Calculated properties

## single Mn atom adsorbed on monolayer 1T-PtSe₂
r2SCAN+rVV10 results
remark: this method missed its lab check on metal adatoms; one such structure, met by chance
atomic adsorption energy with respect to the isolated atom, once incorporated into or reconstructing the surface: -2.585 eV

## single adsorbed Al atom on Al(111) surface-alloyed with Pb to 25% of the top layer
r2SCAN+rVV10 results
remark: this method missed its lab check on metal adatoms; the added element's arrangement is assumed; one such structure, met by chance
atomic adsorption energy with respect to the isolated atom, once incorporated into or reconstructing the surface: -3.520 eV

## single Ta adatom at a close-packed step on the V(110) surface
PBEsol results
remark: the same calculation in r2SCAN+rVV10 missed its lab check on metal adatoms; one such structure, met by chance
atomic adsorption energy with respect to the isolated atom, once incorporated into or reconstructing the surface: -8.541 eV